Computed values

Compound, Space group, System, Functional, Remark, Result
InGa2AlAs4, "R3m, #160", "substitutional N impurity at the As site (NAs) (next to 4 Ga), 1 out of 16", r²SCAN+rVV10, -, calculated electronic gap between occupied and empty levels 0.000 eV
WGeSi, I4mm, "Ga substituting for Si, 1 in 9", PET-OMat-S (machine-learned potential), -, substitutional energy 0.4 eV
Sn4S4TeSe3, -, 2D sheet, PET-OMAD-S (machine-learned potential), doubtful: the cell and its end members may not have kept one structure, mixing enthalpy ΔH_mix with respect to SnSSe and SnSTe in the same 2D structure 2.272 meV/atom
AuCu3OS, "R3m, #160", -, DFT (PBE), -, V/N 18 Å³ per atom
1T-HfTe2, -, -, revTPSS, -, mean density of states in a window of roughly ±0.4 eV centred on E_F 0.252 states/eV per atom
rock-salt TiN, Fm-3m, "(110) surface, 4.5 Å film", DFT (PBE), -, mean NN distance 2.061 Å; slab thickness d between the centres of the outermost atoms 2.961 Å; shortest interatomic distance d_min 2.014 Å
LuScSi2O7, C2, "neutral Lu interstitial, 33-atom cell, from the pure elements", r²SCAN+rVV10, doubtful: it includes the strain energy of another functional's geometry, E_form 3.7 eV
rock-salt InP, "Fm-3m, #225", "neutral vacancy on the In sublattice (VIn), 32-atom host supercell, In-rich regime", PET-MAD-S 1.6 (machine-learned potential), -, E_form 2.7 eV